compound & symmetry & method & bulk modulus B$_{0}$ [GPa] \\
\hline
Cs2Ge2O3 & R-3m & GAM & 23 \\